Calculated properties

rev-vdW-DF2 gives the reaction cyclo[C(CHC)CH(O)CHCCCH]* → cyclo[C(CH)CH(O)CHCCCH]* + C* on Ru(10-11) a C-C distance in the transition state (breaking bond) of 1.77 Å, a magnitude of the transition state's imaginary frequency (rigid slab) of 240 cm-1, a net Bader charge on the adsorbate in the transition state of -1.98 e and a zero-point correction to the forward barrier of -0.06 eV.
rev-vdW-DF2 predicts that CHCCCHCHC* dissociation into CCHCHC* and CHC* on Ir(211) has a C-C distance in the transition state (breaking bond) of 1.76 Å, a magnitude of the transition state's imaginary frequency (rigid slab) of 273 cm-1, a net Bader charge on the adsorbate in the transition state of -0.95 e and a zero-point correction to the forward barrier of -0.08 eV.